Calculated properties

RPBE//r2SCAN+rVV10 predicts that the reaction Zr(NMe2)4 → C8H23N4Zr* + H* (by C-H scission; Zr(NMe2)4 = tetrakis(dimethylamido)zirconium) on bare Ru(0001) (1.01 nm² cell) (remark: not checked against measurements) has a reaction energy before product desorption, relative to the separated reactants of -0.04 eV. r2SCAN+rVV10 predicts that tetragonal (P42/nmc) HfO2 with La on 6.25% of the cation sites, Gd on 6.25% of the cation sites and compensating vacancies on 3.12% of the O sites (stress-free, one quasi-random Hf28La2Gd2O62 cell) (remark: the tetragonal cell is distorted, and is tetragonal only on average) has a mean La charge state from Bader partitioning, positive for electron loss of 2.15 e, a mean Hf charge state from Bader partitioning, positive for electron loss of 2.73 e, a mean Gd charge state from Bader partitioning, positive for electron loss of 2.21 e and a mean O charge state from Bader partitioning, positive for electron loss of -1.37 e. scalar-relativistic MP2 gives an isolated pair of neutral Te and La atoms (lowest electronic state found, head-on collision, by centre-of-mass energy) (remark: not checked against measurements) a r<sub>min</sub>(E = 1 eV) of 2.118 angstrom, a r<sub>min</sub>(E = 3 eV) of 2.052 angstrom, a r<sub>min</sub>(E = 100 eV) of 1.326 angstrom, a r<sub>min</sub>(E = 300 eV) of 1.026 angstrom, a r<sub>min</sub>(E = 1000 eV) of 0.748 angstrom and a r<sub>min</sub>(E = 3000 eV) of 0.537 angstrom. harmonic transition-state theory on r2SCAN+rVV10//rev-vdW-DF2 gives the reaction cyclo[CH(CH3)CH2CH2CH2CH2]* → cyclo[C(CH3)CH2CH2CH2CH2]* + H* on Ir(211) (remark: the same calculation in rev-vdW-DF2 missed its lab check on barriers) a 200 °C forward rate constant, log10(k/s⁻¹) of 11.2, a 300 °C forward rate constant, log10(k/s⁻¹) of 11.3, a 400 °C forward rate constant, log10(k/s⁻¹) of 11.4, a log10 k<sub>b</sub> (s⁻¹ per site, unit coverages) at 300 °C of 3.5 and a log10 γ at 300 °C, γ = reaction probability per gas-surface collision of 0.0.